DFT (r2SCAN) gives Cs6Ba2CaI12 (space group R-3) an energy above competing phases of 21 meV/atom.
r2SCAN+U gives triclinic Sr6LaCuAl4Os4O24 (space group P1) an energy above competing phases of 45 meV/atom.
r2SCAN+U gives monoclinic CaFeScO4 (space group P2_1/m) an energy above competing phases of 11 meV/atom.
r2SCAN+rVV10 gives monoclinic Cr2Ge3O10 (space group Cm) an energy above competing phases of 26 meV/atom and a cohesive energy of 5.22 eV/atom.
DFT (r2SCAN) predicts that triclinic PON (space group P1) has an energy above competing phases of 242 meV/atom.
r2SCAN+U+rVV10 gives trigonal Cu3FeGaRh3O9 (space group P3m1) an energy above competing phases of 25 meV/atom.
r2SCAN+rVV10 gives trigonal CrSBr (space group P-3m1) an energy above competing phases of 45 meV/atom.
DFT (r2SCAN) gives monoclinic MgCr3S4 (space group C2/c) an energy above competing phases of 57 meV/atom.